Computed values

| Compound | Symmetry | Method | R2SCAN gap without the coupling [eV] |
|---|---|---|---|
| Cs2AgZn(SCN)5 | Pmn21 | r²SCAN | 3.35 |
| C14H14ClN3O2 | P21 | r²SCAN | 3.03 |
| NaSn2Cl5 | Pnnm | r²SCAN | 3.27 |
| YAgF4 | Pnma | r²SCAN | 2.89 |
| ZnSc2F8 | C2/m | r²SCAN | 6.22 |
| SrHgAs2O7 | P-1 | r²SCAN | 2.11 |
| MgS | P63mc | r²SCAN | 4.14 |
| Ba3HfNb4O15 | P4bm | r²SCAN | 2.67 |
| SrGaH5 | Pnma | r²SCAN | 3.92 |
| LaAl(BO3)2 | R-3 | r²SCAN | 5.24 |
| Rb2Ba3Br8 | C2/m | r²SCAN | 5.16 |
| Ba4Cu2O7 | P21/c | r²SCAN | 1.05 |
| Rb2CuAsO4 | P21/m | r²SCAN | 2.36 |
| Cs2RbKV2O7 | C2/m | r²SCAN | 3.89 |
| CsLuCdTe3 | Cmcm | r²SCAN | 1.85 |
| Ca2ZnAs2 | Ibam | r²SCAN | 0.60 |